Computed values

phosphorus in place of germanium at site 5, coordinated to 3 Ti and 2 Si, inside the amorphous Ti0.33(Si,Ge)0.67 layer contacting the Si0.5Ge0.5 substrate (sample 3)
functional: HSE06+SOC
ΔE_seg (bulk reference): -1.45 eV
electron SBH shift: 0.06 eV